r2SCAN+D3(BJ) predicts that monoclinic Cs6B2S5O [#6] has a Cs3BO3–Cs3BS3 mixing energy (P63/m endmembers as reference) of 1.667 meV per atom.